Calculated properties

Within PBE, Zn4InGaO7 (space group P63/mmc) (-1.2% biaxial strain in the (0001) plane) is found to have a mean electron effective mass of 0.17 m_e.